Calculations on (Mg, Hf)-codoped AlN in the rocksalt structure (25% and 25% of cation sites, respectively) (fully relaxed, single Al₂₄Mg₁₂Hf₁₂N₄₈ SQS) with DFT (LDA) (remark: the same calculation in r2SCAN+rVV10 missed its lab check) yield an E − Ewz of 14.1 meV per formula unit.
With HSE06-D3(BJ)//r2SCAN+rVV10, we obtain for the etch step (*NH)(*O)SiF2 + HCl(g) → (*NH)SiClF2 + *OH (HCl breaking the Si-O back bond; once the site has reacted with 1 HF) on a-Si₂N₂O slab carrying 1.7 NH₂, 3.4 OH and 3.4 NH per nm² of surface (the Si atom with initial neighbours F 1.58 Å, F 1.60 Å, O 1.62 Å, N 1.68 Å, cleaving its 1.62 Å bond, 1.18 nm² slab cell) (remark: not checked against measurements; one patch of a glass that a learned potential made; one site of one small amorphous model; the surface is metastable, as it has a lower form) a ΔE_rxn (separated reactants → product, best site found) of -0.26 eV.
Calculations on the etch step *TiCl2 + *O + HF(g) + HF(g) → *TiCl2-F + *O-H + HF(g), where F is shared with Ti (HF splitting its H-F bond over TiCl2 and O, with a second HF as the proton's relay) on TiO₂(110) (rutile, chlorinated, terminal Cl: 2.6 nm⁻², bridging Cl: 2.6 nm⁻²) (initial bond lengths of one Ti at the site: Ti–O 1.83, 1.84, 1.96, 2.01 Å and Ti–Cl 2.47, 2.50 Å, 1.15 nm² cell) with ωB97M-V//r2SCAN+rVV10 (remark: not checked against measurements; a barrierless path may exist; a higher saddle may lie on the way; includes the strain of a crowded layer; sensitive to the slab's thickness; the barrier may be largely the molecule's release from another site; the saddle covers only a later part of the step) yield an activation barrier relative to the adsorbed state of 1.68 eV and an energy of the TS referenced to the separated reactants of -0.10 eV.
With HSE06 + one-dimensional multiphonon theory, we obtain for germanium substituting for hafnium in ordered Hf₀.₅Zr₀.₅O₂ (Pc, no. 7) (spin magnetic moments of 1 and 0 μB in charge states +1 and 0, respectively) (remark: the host also self-traps holes; from an extrapolated curve; such values missed their lab check badly, and real capture can be far faster) a σp(T = 300 K) for direct multiphonon capture of a hole at a defect of charge 0 of 4e-15 cm², a σp(T = 150 K) for direct multiphonon capture of a hole at a defect of charge 0 of 2.8e-15 cm², a σp(T = 450 K) for direct multiphonon capture of a hole at a defect of charge 0 of 4.8e-15 cm², a hole trapping coefficient at room temperature via direct multiphonon emission, trap charge state 0 prior to capture of 3e-08 cm³/s and an Ea of the hole-capture cross-section σp(T) around 300 K (initial charge state q = 0) of 0.01 eV.
Calculations on an individual Re atom on the (111) surface of Cu with transition-state theory on RPBE with r2SCAN+rVV10's prefactor (remark: the same calculation in r2SCAN+rVV10 missed its lab check on barriers; only a scale, as the barrier is under 3 kT) yield a hopping rate per path in the easiest direction at 25 °C of 6.2e+11 s⁻¹, a hopping rate per path in the easiest direction at 100 °C of 7.1e+11 s⁻¹, a hopping rate per path in the easiest direction at 250 °C of 8.2e+11 s⁻¹ and a hopping rate per path in the easiest direction at 400 °C of 8.9e+11 s⁻¹.
Calculations on the recoil ejection of Ga from the surface of bare GaN(101̄0) slab (initial kinetic energy 10.73 eV on the Ga atom 0.26 Å beneath the highest atom (Ga-N bonds to the surface: 3), velocity 25° from the outward normal at a random open azimuth, 0.99 nm² cell, 0 K, one trajectory) with r2SCAN molecular dynamics yield a potential energy gained by the system at time 11.44 fs of 1.39 eV, a potential energy gained by the system at time 22.7 fs of 3.18 eV, a potential energy gained by the system at time 35.57 fs of 4.80 eV, a potential energy gained by the system at time 49.97 fs of 5.60 eV, a potential energy gained by the system at time 66.08 fs of 6.65 eV and a potential energy gained by the system at time 85.73 fs of 7.31 eV.
Calculations on an O vacancy near the a-Al₂O₃/monolayer-MoS₂ interface (distance to interface 2 = 2.6 Å, in a-Al₂O₃, Al coordination number 3) with HSE06+D3(BJ) (remark: one site in one model) yield a total spin magnetization in charge state 0 of 0.00 μB and a nearest Al–Al spacing across the vacancy for q = 0 of 2.76 Å.
With RPBE, we obtain for VC (Fm-3m) (in tension along [111], other stresses relaxed) (remark: the same calculation in r2SCAN missed its lab check; in r2SCAN an instability sets in before the peak) an ideal tensile strength (first maximum of the true stress) of 76.3 GPa.
Calculations on interstitial oxygen close to the interface between Al₂O₃ and GaN(0001) (3.8 Å into the amorphous Al2O3 from interface 1, the Ga face, (0001), of GaN against Al2O3, bonded to 2 Al + 1 Ga at charge 0, bonded to 2 Al + 1 Ga at charge -2) with TASK (remark: one site in one model; includes a wider rearrangement of the stack; the defect moves or rebonds away from this site; the same calculation in HSE06 missed its lab check) yield a U_eff (q = -1) of -0.58 eV.
Calculations on an In atom (bonded to 6 O at 2.05 to 2.34 Å) in a-In-Ga-O (cation ratio In:Ga = 3:1) (pristine, quenched model 6) with r2SCAN with semicore states (remark: such values missed their lab check, which had only other elements; a learned potential made the glass) yield a C_Q(¹¹⁵In) of -272 MHz.
With DFT-r2SCAN, we obtain for the zirconium–vacancy complex (Zr(Ga)–V(Ga)) in β-gallium sesquioxide (charge state -2, at the Ga site coordinated by 4 O at 1.84–1.87 Å) (remark: such values missed their lab check) an initial-state O 1s BE shift vs. pristine bulk (one atom, 2.0 Å from defect center) of -1.09 eV, an oxygen 1s initial-state chemical shift in binding energy, referenced to the perfect lattice and averaged over the 2 atoms in the lower-valued of 2 distinct sets lying 2.1 Å from the centre of the defect of -1.06 eV, an initial-state O 1s core-level binding energy shift relative to the pristine crystal, averaged over 3 atoms at 2.1 Å from the defect center (higher value of 2 inequivalent site types at that distance) of -1.03 eV and an O 1s core-electron binding energy shift ΔCEBE referenced to defect-free bulk (initial-state model, mean of 2 atoms at a distance of 3.8 Å from the defect centre) of -1.95 eV.
Calculations on an O monovacancy near the interface of Al₂O₃-capped, In-terminated InP(001) (3.5 Å into the amorphous Al2O3 from interface 1, the upper cation-terminated (001) face of InP against Al2O3, at a site bonded to 3 Al) with TASK (remark: one site in one model; includes a wider rearrangement of the stack; a lower structure may be missing; the same calculation in HSE06 missed its lab check) yield a U_eff (q = +1) of -1.95 eV.
With PW6B95-D3(BJ)//ωB97X-D3(BJ), we obtain for the gas-phase oxidative addition CuCp + HCl → CuHCpCl (remark: the same calculation in ωB97M-V missed its lab check on activation energies) a H(TS) − H(separated reactants) at 298 K on the triplet (S = 1) surface of 138.2 kJ/mol.
Calculations on a Ga atom (bonded to 4 O; 3.38 Å from the defect) at an O vacancy (charge +2; the missing O was bonded to 1 Ga and 2 Zn; nearest metals Zn at 2.5 Å, Zn at 2.5 Å, Ga at 2.8 Å, Ga at 3.1 Å and Ga at 3.4 Å) in a-Ga-Zn-O (cation ratio Ga:Zn = 1:1) with DFT-r2SCAN (remark: not checked against measurements; a learned potential made the glass; includes a lasting rearrangement of the glass; without the cell's charged background, about 0.2 eV higher per unit of positive charge; with the core hole its sign may differ) yield a Ga 1s binding energy shift without final-state effects, relative to the Ga average in the defect-free film of -0.09 eV and a Ga 1s binding energy shift without final-state effects, relative to the same atom in the absence of the defect of -0.12 eV.
With DFT-r2SCAN, we obtain for the chlorine–phosphorus complex (Cl(C)–P(C)) in 4H-carborundum (4H polytype, charge 0, Cs symmetry, atom: the defect's P, with 4 Si as neighbours) an on-site force constant along the stiffest axis (all other atoms fixed) of 31.9 eV/Å², a second-largest eigenvalue of the single-atom Hessian (all other atoms frozen) of 28.6 eV/Å² and an on-site IFC (softest axis, other atoms fixed) of 20.3 eV/Å².
Calculations on an O atom (neighbours Ga at 1.88 Å (which has 4 O), Ga at 1.93 Å (4 O), In at 2.31 Å (6 O); 2.22 Å from the defect) at an O vacancy (charge +2; the missing O was bonded to 1 Ga and 2 Zn; nearest metals Ga at 2.2 Å, Zn at 2.4 Å, Zn at 2.6 Å, Ga at 3.2 Å and Ga at 3.5 Å) in amorphous In-Ga-Zn oxide (In:Ga:Zn = 1:4:1) with DFT-r2SCAN (remark: not checked against measurements; a learned potential made the glass; includes a lasting rearrangement of the glass; without the cell's charged background, about 0.2 eV higher per unit of positive charge; with the core hole its sign may differ) yield an O 1s binding energy shift without final-state effects, relative to the O average in the defect-free film of 0.17 eV and an O 1s binding energy shift without final-state effects, relative to the same atom in the absence of the defect of 0.86 eV.
With r2SCAN-D4//ωB97X-D3(BJ), we obtain for the gas-phase dissociative ionization e⁻ + Pd(OH)(dmap) → Pd(OH)⁺ + dmap + 2 e⁻ (dmap: 1-dimethylamino-2-propoxo) (remark: not checked against measurements; the double hybrid and the other functionals disagree) a reaction threshold energy from thermochemistry at 0 K of 11.90 eV.
Calculations on magnesium substituting for tin in rutile tin(IV) oxide (spin magnetic moments of 1 and 0 μB in charge states -1 and -2, respectively) with DFT-r2SCAN (remark: this method missed its lab check) yield a trap level Et − Ev (-2/-1) of 0.59 eV and a trap depth Ec − Et (-2/-1) of 1.19 eV.
Calculations on a periodic (111) heterostructure of alternating BaTiO₃ and CaTiO₃ perovskite layers (period of 1 and 1 cation planes, no applied stress, R3, pseudocubic lattice vectors with a ≤ b ≤ c) with DFT (LDA) (remark: the same calculation in PBEsol on the r2SCAN+rVV10 structure missed its lab check) yield an ε∞ along a of 6.03, a b-axis optical permittivity of 6.03 and an ε^∞_cc of 6.03.
Calculations on the ligand redistribution WOF₄(g) + Ga(CH₃)₃(g) → WO(CH₃)F₃(g) + Ga(CH₃)₂F(g) with r2SCAN-D4//ωB97X-D3(BJ) (remark: not checked against measurements) yield a heat of reaction ΔH at 298 K of 11.1 kJ/mol.
Calculations on diffusion of interstitial boron in zirconium (Zr) (P6₃/mmc, no. 194) with RPBE on rescaled r2SCAN geometries (remark: the same calculation in r2SCAN missed its lab check on diffusivities) yield an Em in the (001) plane (w/o ZPE) of 1.47 eV and an activation energy for migration in the (001) plane including r2SCAN zero-point energy of 1.43 eV.
With DD-r2SCAN, we obtain for nickel substituting for boron in cubic boron monoarsenide (spin magnetic moments of 3 and 2 μB in charge states 0 and -1, respectively) (remark: such values missed their lab check) a Franck–Condon energy EFC in final charge state 0, from the ground-state geometry of initial charge state -1 of 0.17 eV, a HR factor, q = 0, starting at the q = -1 geometry of 8.7, an effective phonon frequency ħΩ for charge state 0 in the 0/-1 configuration coordinate diagram of 19 meV, a Franck–Condon energy EFC in final charge state -1, from the ground-state geometry of initial charge state 0 of 0.15 eV, a HR factor, q = -1, starting at the q = 0 geometry of 8.0 and an effective phonon frequency ħΩ for charge state -1 in the 0/-1 configuration coordinate diagram of 19 meV.
Calculations on NH₂ adsorbate on Ru(0001) predosed with 1.3 cod per square nanometre (1.59 nm² cell, cod: 1,5-cyclooctadiene) with rev-vdW-DF2 yield a Bader charge on the adsorbate (net) of -0.36 e, a work function shift upon adsorption of -0.17 eV and a largest harmonic frequency of the adsorbed species of 3406 cm^-1.
Calculations on the arsenic–tellurium complex (As(Ga)–Te(As)) in gallium monoarsenide (GaAs) (charge +1, atom: As with 3 As at 2.46 Å and 3 Ga at 3.08 Å, part of the defect) with HSE06 ΔSCF on r2SCAN geometries (remark: such values missed their lab check; one k-point can split like atoms by about 0.3 eV) yield an As 3d BE shift vs. pristine crystal of 1.13 eV.
Calculations on an In atom (bonded to 5 O; 3.41 Å from the defect) at an O vacancy with one H 2.7 Å away (charge -1; as H on metal; the missing O was bonded to 3 In and 1 Zn; the metals nearest to the vacant site are In at 1.5 Å, In at 2.1 Å, Zn at 2.2 Å, In at 2.4 Å and In at 3.7 Å) in a-In-Zn-O (cation ratio In:Zn = 2:1) with LAK on r2SCAN geometries (remark: such values missed their lab check, which had only other elements; a learned potential made the glass; it may ionize in a larger cell; metals trap two of the electrons, and in HSE06 such forms are almost never as stable as charge +1) yield a C_Q(¹¹⁵In) of -120 MHz.
With DFT-HSE06, we obtain for the silicon–vacancy complex (Si(Hf)–V(O)) in zircon-type hafnium(IV) silicate (charge +1, spin 1/2, about Cs symmetry, nucleus: O with 1 Si at 1.59 Å and 1 Hf at 2.00 Å, 3.51 Å from the atom with the most spin, mean of 2 alike) (remark: this charge is never the stable one) a ¹⁷O hyperfine coupling (Axx + Ayy + Azz)/3 of -4.67 MHz, a ¹⁷O dipolar hyperfine coupling T (A∥ = a_iso + 2T) of -1.57 MHz, a CQ(¹⁷O) of -3.34 MHz, an asymmetry parameter η of 0.25, a Voronoi spin population of the atom of 0.017 electrons and a net s-electron spin within the atom's projector augmented-wave sphere of 0.001 electrons.
Calculations on the reaction Cu(tfac)* + Cl* → Cu vacancy + CuCl(tfac)(g) (tfac = trifluoroacetylacetonate) at a top Cu atom (originally bonded to 4 Cl) on CuCl₂ (001) surface (1.67 nm² supercell) with HSE06-D3(BJ)//r2SCAN+rVV10 (remark: not checked against measurements; a lower magnetic state may exist; its electronic state is in doubt) yield a desorption energy of the volatile etch product of 1.95 eV.
Calculations on W substituting for Al at the Σ3 (112)[1-10] symmetric tilt grain boundary in L12 Al3Sc (one solute atom per 1.64 nm²) with RPBE (remark: not checked against measurements; the cut leaves faces that lie above the crystal's plain ones) yield a Rice-Wang change in work of separation per solute atom, solute at its most stable site on either fracture surface (negative if embrittling) of 0.41 eV.
Calculations on Si solute at the CSL-matched Ir(111)‖Ti(0001) interface (replacing one Ir atom 1.1 Å from the interface, one solute per 1.02 nm², 16:13 commensurate surface cells, twist angle 13.9°, in-plane strains of 2.7% and 2.7% in Ti) with DFT-r2SCAN (remark: not checked against measurements; an idealized interface, with no sites tried inside the Ti; the interface's composition is only metastable; a lower structure may exist) yield an energy change on moving the solute from a substitutional site in bulk Ir to the segregation site of 0.08 eV.
Calculations on the reaction Mo(PhMe)2* → Mo(cyclo[C(CH2)CHCHCHCHCH])(PhMe)* + H* on Mo(110) precovered with 9.1 H per nm² (supercell area of 1.75 nm²) with r2SCAN+rVV10//rev-vdW-DF2 (remark: the same calculation in rev-vdW-DF2 missed its lab check on clean surfaces' barriers; any barrier to entering the layer is left out) yield a saddle-point energy with respect to the gaseous reactant of -1.74 eV.
Calculations on the reaction La(NCO)₃(g) + e⁻ → La(NCO)₂(g) + NCO⁺(g) + 2e⁻ with B2GP-PLYP-D3(BJ)//ωB97X-D3(BJ) (remark: not checked against measurements) yield a reaction threshold energy from thermochemistry at 0 K of 17.03 eV.
With DFT-HSE06, we obtain for palladium substituting for aluminum in YAG (yttrium aluminium garnet) (Ia3̄d, no. 230) (at the 16a Wyckoff position with 6 O nearest neighbours, average distance 1.92 Å) a r_min(Pd–O), charge state q = +1 of 1.97 Å, a palladium displacement from the lattice site in the +1 charge state of 0.00 Å, a r_min(Pd–O), charge state q = 0 of 2.01 Å, a palladium displacement from the lattice site in the 0 charge state of 0.00 Å, a r_min(Pd–O), charge state q = -1 of 2.17 Å and a palladium displacement from the lattice site in the -1 charge state of 0.00 Å.